Calculated properties

formula & space group & case & functional & remark & result \\
\hline
Pt$_2$GeSi & P2$_1$/m & (010) face, 5.5 Å thick film & optB88-vdW & - & electron work function 4.95 eV \\
AsI$_3$ & R$\bar{3}$ & - & PBE+D3(BJ) & doubtful & electron effective mass m* 0.49 m_e \\